| Formula | Symmetry | System | Functional | Remark | Result |
|---|---|---|---|---|---|
| MgAuGa | P-62m | neutral gold vacancy, site 1a at 0 0 0, Au-rich | r2SCAN meta-GGA | - | unrelaxed formation energy 1.71 eV |
| FeAlO(PO4) | P21/c | (100) surface, ending in Fe over O | r2SCAN+U | - | empty surface states below conduction bottom 0.21 eV; tensile surface stress averaged over directions 0.5 N/m |
| CaYCuTeSe2 | Cmcm | chromium at the copper position | r2SCAN+rVV10 with HSE06 band edges | further charges may be stable | transition level above valence band (+1/0) 0.33 eV; transition level below conduction band (+1/0) 1.14 eV |
| Fe2(SeO4)3 (iron(III) selenate) | P21/c | (10-1) slab, outermost layer 3 O, subsurface O, Se and O | r2SCAN+U | - | moment within spheres of topmost atoms (Fe) 3.88 μB |
| PaH2Cl2 | R-3m | - | r2SCAN+rVV10 | - | energy of formation -1.37 eV/atom |
| CrP4 (chromium tetraphosphide) | C2/c | (13-1) slab, outermost layer P, subsurface 2 P | r2SCAN meta-GGA | - | moment within spheres of topmost atoms (Cr) 2.35 μB |
| CoTiWO6(2-1-14) | P-31c | outermost layer half a layer of O, subsurface O, half a layer of O and CoTiW | r2SCAN+U | - | filled surface states above valence top 0.22 eV; tensile surface stress averaged over directions -0.4 N/m |
| Ca4Ir0.75Pd0.25O6 | R-3c | random-alloy phase | r2SCAN meta-GGA | - | volume 12.7 Å³/atom |
| Sr3O(CO4) | I4/mcm | S on O's site, site 16l at 0.12 0.62 0.33, in the growth that favours it most | r2SCAN with HSE06 band edges | - | formation energy with Fermi level at valence band top (charge +3) -1.93 eV; formation energy with Fermi level at valence band top (charge +2) -1.24 eV; formation energy with Fermi level at valence band top (charge +1) 1.07 eV; formation energy with Fermi level at valence band top (charge 0) 2.35 eV; formation energy with Fermi level at valence band top (charge -1) 7.87 eV; formation energy with Fermi level at valence band top (charge -2) 13.01 eV |
| ScAsO4 (scandium arsenate) | Cmcm | (112) slab, outermost layer O, subsurface O | r2SCAN meta-GGA | - | tensile surface stress averaged over directions 1.5 N/m |
| ordered Hf0.5Zr0.5O2 | Pc | titanium at the hafnium position, an ordered alloy | PBE0 | the host may rearrange around Ti_Hf(+2) | transition level above valence band (+2/+1) 0.81 eV |
| CaPd2P2 | I4/mmm | (112) surface, ending in P over CaPd2 | r2SCAN meta-GGA | - | surface energy 0.85 J/m2 |
| BaSb2B2O7 | R32 | Sm on Sb's site | r2SCAN with HSE06 band edges | 4f levels left out | transition level above valence band (+1/0) 0.57 eV; transition level below conduction band (+1/0) 3.02 eV |
| SrCo2Ge2(101) | I4/mmm | outermost layer Ge, subsurface Co | r2SCAN meta-GGA | - | outer atoms move out from slab middle (Ge) 0.10 Å |
| ordered SrSe0.75S0.25 | R-3m | selenium vacancy, site 6c at 0 0 0.25 | r2SCAN+rVV10 with HSE06 band edges | further charges may be stable | transition level above valence band (+2/+1) 1.36 eV; transition level below conduction band (+2/+1) 1.73 eV; transition level above valence band (+1/0) 2.58 eV; transition level below conduction band (+1/0) 0.51 eV |
| Tb2Si2O7 (terbium disilicate) | P-1 | (01-1) slab, outermost layer O, subsurface TbO2, from the bulk band edges | r2SCAN meta-GGA | 4f levels left out | electron affinity 1.37 eV |
| (H3O)2ZrF6 | C2/c | (11-2) surface, ending in F over F, H and F, from the bulk band edges | HSE06 hybrid DFT | - | ionization energy 10.83 eV |
| Ti5VC3 | C2/m | (001) surface, ending in half a plane of C over Ti, Ti2C and V | r2SCAN meta-GGA | - | work function 4.20 eV |
| Cs2PuAs2O6 | C2/m | - | r2SCAN+rVV10 | - | sizes of spin moments (with spin-orbit coupling, Pu) 3.41 μB |
| Ba2BiSbO6 | C2/m | (20-1) surface, ending in half a plane of Bi over BaO2 | r2SCAN meta-GGA | - | surface energy 0.79 J/m2 |
| InSiP3 | Pnma | sulfur at the phosphorus position, site 4c at 0.13 0.25 0.1 | HSE06 hybrid DFT | - | transition level above valence band (+1/0) 0.49 eV; transition level below conduction band (+1/0) 0.01 eV |
| monoclinic hafnium dioxide | P21/c | aluminum–vacancy complex (Al_Hf–V_O) | HSE06 hybrid DFT | - | binding energy (positive if they attract) (Al_Hf(0) + v_O(+2) → Al_Hf–v_O(+2)) 0.95 eV; binding energy (positive if they attract) (Al_Hf(-1) + v_O(+2) → Al_Hf–v_O(+1)) 1.26 eV; binding energy (positive if they attract) (Al_Hf(-1) + v_O(+1) → Al_Hf–v_O(0)) 0.62 eV; binding energy (positive if they attract) (Al_Hf(-1) + v_O(0) → Al_Hf–v_O(-1)) 0.06 eV; binding energy (positive if they attract) (Al_Hf(-1) + v_O(-1) → Al_Hf–v_O(-2)) -0.21 eV |
| Ca3Rh8B6 | Fmmm | Se at infinite dilution | r2SCAN meta-GGA | it replaces B; with a chemical potential of -1.11 eV for the replaced atom | heat of solution from its element -0.17 eV |
| GeAsSe | Pnna | chlorine at the selenium position | HSE06 hybrid DFT | - | transition level above valence band (+1/0) 1.58 eV; transition level below conduction band (+1/0) 0.72 eV; transition level above valence band (0/-1) 1.59 eV; transition level below conduction band (0/-1) 0.71 eV |